First-principles data

tetragonal (P42/nmc) HfO2 with N on 3.12% of the anion sites and compensating vacancies on 1.56% of the O sites, clamped to the polar phase's (001) plane at 0% biaxial strain, in its own lowest orientation, Hf32O61N2 cell | r2SCAN meta-GGA (remark: not checked against measurements; the tetragonal cell is distorted, and is tetragonal only on average) | shortest edge of the pseudocubic cell: 5.032 Å | middle edge of the pseudocubic cell: 5.090 Å | longest edge of the pseudocubic cell: 5.242 Å
O-deficient site (V_O) with 2 H added, close to the a-HfO$_2$/a-SiO$_2$ interface, in the amorphous HfO$_2$, 5.5 Å away from interface 1 | HSE06 hybrid DFT (remark: one site in one model; a lower structure may be missing; the passivant doesn't stay bonded at the defect; not checked against measurements) | passivation reaction energy (negative if exothermic) exchanging atoms with H2 molecules (Fermi level at mid-gap of amorphous HfO2): -1.41 eV
scission of surface-bound CH$_3$N(CH$_3$)CH$_2$CH$_2$NCH$_2$ into surface-bound CH$_3$N(CH$_3$)CH$_2$CH$_2$N and CH$_2$ on the Co/Si termination of CoSi$_2$(110) | RPBE//rev-vdW-DF2 (remark: not checked against measurements) | reaction energy (each species adsorbed separately): -0.87 eV
La-doped tetragonal (P42/nmc) HfO$_2$ with La on 12.5% of cation sites and compensating vacancies on 3.12% of O sites, film constrained in plane to the (001) net of the polar phase, biaxially strained by +2%, own lowest-energy orientation, alloy modeled by one Hf$_{28}$La$_4$O$_{62}$ SQS | DFT-LDA (remark: not checked against measurements; the tetragonal cell is distorted, and is tetragonal only on average) | mean optical permittivity: 5.06
aqueous oxidation of the Si-As bond of SiH2(OH)-AsH2 (a cluster model of arsenic-doped silicon) by peracetic acid with HF, stepwise oxidation, alternative to the lowest path found, 3 added explicit waters, 1 M preassembled etchant | ωB97M-V/C-PCM//B3LYP-D4 (remark: this method missed its lab check; rough, as a constrained structure stands in for a saddle) | Gibbs energy barrier at 25 °C (largest rise from the reactants or any minimum reached first): 89.7 kJ/mol
gaseous In(OiPr), name: isopropoxoindium | binary-encounter-Bethe (BEB) theory on G0W0 levels//ωB97X-D3(BJ) (remark: not checked against measurements) | total electron-impact ionization cross section at 70 eV: 15.4 Å² | total electron-impact ionization cross section at 100 eV: 15.1 Å² | total electron-impact ionization cross section at 200 eV: 12.3 Å² | total electron-impact ionization cross section at 500 eV: 7.43 Å² | total electron-impact ionization cross section at 1000 eV: 4.57 Å²
aqueous Sc-O scission with H$_3$PO$_4$ as the etching species (Sc(OH)F(H$_2$O)-OSc(OH)$_2$(H$_2$O) cluster for Sc$_2$O$_3$), microsolvated by 3 extra waters, 1 mol/L etchant, metal binds the entering ligand first | PBE0-D3(BJ)/SMD//B3LYP-D4 (remark: this method missed its lab check; the metal has fewer neighbors than in many solids, so may react far more easily than its film; the metal may hold too few waters; ωB97M-V's barriers on metals are below measured ones; forms with a further bridge, which can be much lower, were left out) | Gibbs energy barrier at 25 °C (largest rise from the reactants or any minimum reached first): 49.8 kJ/mol | log10 of the Eyring rate per bond in s⁻¹ (25 °C, 1 mol/L of etchant): 4.1
amorphous indium zinc oxide with an atomic In:Zn ratio of 1:2, H atom (neighbours Zn at 1.64 Å (which has 3 O), Zn at 1.73 Å (3 O); nearest O at 2.58 and 2.68 Å) at an O vacancy with one H 3.9 Å away (charge 0; as H on metal; the missing O was bonded to 1 In and 3 Zn; the metals nearest to the vacant site are In at 1.9 Å, Zn at 1.9 Å, In at 2.4 Å, In at 2.6 Å and Zn at 3.2 Å) | LAK on r²SCAN geometries (remark: not checked against measurements; a learned potential made the glass; it may ionize in a larger cell; this form is never the stable one in HSE06) | isotropic ¹H hyperfine coupling: 9.0 MHz | principal ¹H hyperfine value (smallest in size): 8.0 MHz | principal ¹H hyperfine value (middle in size): 8.2 MHz | principal ¹H hyperfine value (largest in size): 10.7 MHz
amorphous In-Ga-Zn oxide (In:Ga:Zn = 1:3:6), O atom (bonded to 1 Ga and 3 Zn; 3.06 Å from the defect) at interstitial H (charge -1; as a hydroxyl; nearest metals Zn at 2.3 Å, Zn at 2.3 Å, Zn at 2.6 Å, Zn at 2.7 Å and In at 2.8 Å) | HSE06 on r²SCAN geometries (remark: such values missed their lab check; a learned potential made the glass; metals trap two of the electrons, and in HSE06 such forms are almost never as stable as charge +1; the sign means little, as η is near 1) | quadrupole coupling C_Q of ¹⁷O: 3.09 MHz
amorphous InGaZnO4 with 6.9 OH per nm², band of the O-H stretch of hydrogen-bonded OH bonded to two Zn (one mode per cell) at the reacting site before the step O-H* + O-WF5* → (O)2WF4* + HF (earlier: WF6 binds at O-H and loses F as HF), 1.2 nm² cell | r²SCAN+rVV10 (remark: such values missed their lab check in r2SCAN+rVV10; one small patch, and a learned potential made the glass) | harmonic wavenumber: 3700 cm-1 | harmonic wavenumber with D in place of H: 2695 cm-1
bridged organosilica glass (SiCOH) with 25% CH$_2$ and 75% O bridges (simulated as Si$_{32}$C$_{16}$O$_{48}$H$_{32}$), reaction Si-C + CH3OH → Si-OCH3 + H-C of one molecule with one Si-C bond, one site picked for a low-lying product, d(Si–C) = 1.84 Å, attacked Si bound to 3 O + 1 C, leaving C to 2 H + 2 Si, ∠Si–C–X = 106°, 111°, 117° | transition-state theory on r²SCAN+rVV10 (remark: not checked against measurements; the glass is a bond-switching model; no tunnelling or back reaction) | log10 of the prefactor in s⁻¹ (including the zero-point term, 900 °C): 11.7
pristine copper (111) substrate, Sb atom (bonded to 3 Cu of the surface) of reacted SbBr3 (split into Sb (on Cu) and 3 × Br (on Cu)), adsorbate coverage of 1.14 per nm² | RPBE ΔSCF on r²SCAN+rVV10 geometries (remark: not checked against measurements; other products may be lower) | core-level Sb 3d5/2 binding-energy shift (relative to Sb bonded to 3 Br in gaseous SbBr3, after adding the adsorbate-free surface's work function): -5.34 eV
chlorine-terminated silicon (100) in the 2×1 reconstruction (one Cl at each end of every dimer), one impact of a neutral 50 eV Ar atom, incident at 30° from the normal, on a line that passes 1.64 Å from Cl 1.9 Å above the top and 1.67 Å from Si at the top, slab at 0 K, at the moment of the greatest force on the projectile | r²SCAN+rVV10 on r²SCAN geometries (remark: not checked against measurements; one trajectory, not a mean) | potential energy (relative to the slab at rest and the projectile far away): 22.73 eV
pristine (111) facet of Rh, ordered monolayer of the alcohol C4H10O (R-OH → RO* + ½ H2, R = butyl), grafting density 4.6 molecules/nm², 2 per simulation cell | rev-vdW-DF2 | number of gauche bonds in the tails: 0 per cell | mean number of bonds to the surface: 2.5 per molecule | mean bond length from the molecule's O to the surface's Rh: 2.14 Å
scission of surface-bound Hf(HCl)(NH)Cl into surface-bound Hf(NH)Cl and HCl on the Hf/N termination of HfN(100) | rev-vdW-DF2 (remark: this method missed its lab check; freeing the products takes more than this barrier; a reactant or product has no intact minimum; further bonds break past the saddle) | activation barrier from the adsorbed reactant: 0.17 eV
TiAlN$_2$ (I4$_1$/amd, no. 141), bound B–vacancy pair, with the vacancy on the N site,, B in V_N (3 Ti, 3 Al nearby), solution energy with vacancy formation, B from B$_2$H$_6$, H$_2$ released, μ_N = elemental N | PBEsol on rescaled r²SCAN geometries (remark: not checked against measurements) | solution energy (without zero-point energy): 3.96 eV | solution energy (with zero-point energy from r2SCAN): 3.67 eV
one Al atom adsorbed on the Ti(0001) slab with an applied equibiaxial tensile strain of 1.5% | RPBE (remark: the same calculation in r2SCAN+rVV10 missed its lab check on metal adatoms) | adsorption energy from the free atom (negative if bound): -3.216 eV
the gas-phase ligand exchange Mo((CH3)3CN)2Cl2 + SiH3N(CH3)2 → Mo((CH3)3CN)2(N(CH3)2)Cl + SiH3Cl | ωB97X-D3(BJ) | Mo-Cl distance (reacting bond in the first reactant): 2.29 Å | Mo-Cl Mayer bond order (reacting bond in the first reactant): 0.93 | Hirshfeld charge on the Mo in the first reactant: 0.70 e | Si-N distance (reacting bond in the second reactant): 1.72 Å | Si-N Mayer bond order (reacting bond in the second reactant): 1.11 | Hirshfeld charge on the Si in the second reactant: 0.34 e
4H-silicon carbide (P6$_3$mc, no. 186), substitutional vanadium on the silicon site adjacent to hydrogen in an interstitial position, energetically preferred configuration in each charge state | r2SCAN meta-GGA (remark: not checked against measurements) | relaxation volume (charge +2, Fermi level at the valence band top): 7.0 Å³ | relaxation volume (charge +2, Fermi level at the conduction band bottom): 7.7 Å³ | slope of the formation energy with tensile biaxial strain in the (001) plane (charge +2, Fermi level at the valence band top): -269 meV/% | slope of the formation energy with tensile strain under uniaxial stress along [100] (charge +2, Fermi level at the valence band top): -108 meV/%
a Si vacancy near the interface of Si4O5N2 on Si(001), 7.7 Å into the Si from interface 1, at a site bonded to 4 Si | r2SCAN meta-GGA (remark: one site in one model; one charge is only metastable; a nearby site is lower; a lower state of another sort isn't counted; a broken-symmetry spin state; the same calculation in HSE06 missed its lab check) | transition level above valence band of Si (+1/0): -0.11 eV
Pca2₁ ZrO$_2$, (011) film, equibiaxial strain -2% (tensile positive) | r²SCAN+rVV10 | mean polar displacement of the anions from their fluorite sites: 0.300 Å
*Al(C$_2$H$_5$)F → *AlF + *C$_2$H$_5$ on the Al-terminated (100) facet of NiAl | rev-vdW-DF2 | Al-C distance in the transition state (breaking bond): 2.92 Å | magnitude of the transition state's imaginary frequency (rigid slab): 41 cm-1 | net Bader charge on the adsorbate in the transition state: -1.08 e | zero-point correction to the forward barrier: -0.03 eV
pristine (0001) facet of Re, ordered monolayer of the phosphonic acid C8H19O3P (R-PO(OH)2 → RPO3H* + ½ H2, R = octyl), grafting density 5.08 molecules/nm², 1 per simulation cell | BEEF-vdW on rev-vdW-DF2 geometries (remark: not checked against measurements) | reaction energy per molecule (from the uncoated surface and the gas, negative if favourable): -2.05 eV | work function of the uncoated surface: 5.23 eV
O_i in the interfacial region of SiO$_2$ on Si(111), 0.7 Å deep in the Si from interface 2, bonds to 2 Si at charge 0 vs. 2 Si at charge -2 | HSE06 hybrid DFT (remark: one site in one model; its rebonding leaves an atom further out short of a bond; its depth differs with its charge; this method missed its lab check) | isotropic Si-29 hyperfine coupling of the atom with the most spin (charge state -1): -220.6 MHz